Calculations on Si_db + H (site back-bonded to three Si) near the interface of a Si₂N₂O film on a Si(001) substrate (1.0 angstroms inside the silicon from interface 2) with HISS (remark: one site in one model; shallow levels aren't counted; a lower structure may be missing) yield a q for all E_F within the Si band gap of 0.00 e.
With DFT-r2SCAN, we obtain for a Si DB with three O nearest neighbours near the Si(001)/SiO₂ interface (model #4) (depth in a-SiO₂ = 3.8 Å, relative to interface 1) (remark: one site in one model; shallow levels aren't counted) a q for all E_F within the Si band gap of 1 e.
With HISS, we obtain for a regular Si-Si bond with added 2 F near the interface of Si4O5N2 on Si(001) (1.0 angstroms inside the silicon from interface 1) (remark: one site in one model; shallow levels aren't counted) a q for all E_F within the Si band gap of 0.00 e.
Calculations on an O vacancy near the interface of HfO₂/SiO₂ on the Si(001) substrate (0.2 Å into the Si from interface 4, the lower (001) face of Si against SiO2, at a site bonded to 2 Si) with HISS (remark: one site in one model; shallow levels aren't counted) yield a q for all E_F within the Si band gap of 0.00 e.